orthorhombic AlTl (#65) / PET-OMAD-S (machine-learned potential) / heat of formation 0.30 eV atom⁻¹
monoclinic AlB$_3$N$_2$Sb$_2$ (#8) / PET-MAD-S 1.6 (machine-learned potential) / heat of formation 0.18 eV atom⁻¹
6H-SiC (P63mc), started as P63mc / SCAN (remark: doubtful: it includes the strain energy of another functional's geometry) / heat of formation -0.34 eV atom⁻¹; vs lab value: formation enthalpy -65.2 kJ/mol (6H, 298 K)
monoclinic ordered SnSi$_{1.5}$Ge$_{0.5}$Sb$_4$ (#6) / PBEsol / heat of formation 0.25 eV atom⁻¹
orthorhombic Sn$_2$CuAu (#58) / SevenNet-0 (machine-learned potential) / heat of formation -0.11 eV atom⁻¹
cubic ordered Ge$_{0.125}$Si$_{0.875}$ (#215) / PBEsol / heat of formation 0.01 eV atom⁻¹
Mo2S3Te (Imm2) / PBE+D3(BJ) / heat of formation -0.79 eV atom⁻¹
InAl2P3 (P3m1) / PBE+D3(BJ) (remark: doubtful: it includes the strain energy of another functional's geometry) / heat of formation -0.43 eV atom⁻¹
orthorhombic GaScSb$_2$ (#20) / PBEsol / heat of formation -0.49 eV atom⁻¹
ferroelectric NbLiO$_3$ (#161) / r2SCAN (remark: doubtful: it includes the strain energy of another functional's geometry) / heat of formation -2.71 eV atom⁻¹; vs lab value: formation enthalpy -1365.2 kJ/mol (hexagonal, 298 K)
ScCdInO4 (R3m) / r2SCAN / heat of formation -2.31 eV atom⁻¹
trigonal ordered In$_{0.5}$Ga$_{1.5}$BiN$_3$ (#157) / PBE (remark: doubtful: it includes the strain energy of another functional's geometry) / heat of formation 0.26 eV atom⁻¹